Calculated properties

When Se (P3121) is measured, the band gap is 1.79 eV. With GW (G0W0 from r2SCAN), we obtain for trigonal Se a calculated electronic band gap of 1.66 eV.